{"compound": "gaseous GeH3(SiMe3)", "system": "name: (trimethylsilyl)germane", "method": "ωB97X-D3(BJ)", "r(Ge-H) (center to ligand) [Å]": 1.542, "Ge–Si distance [Å]": 2.369, "H–Ge–H valence angle [degrees]": 107, "hydrogen–germanium–silicon angle [degrees]": 112}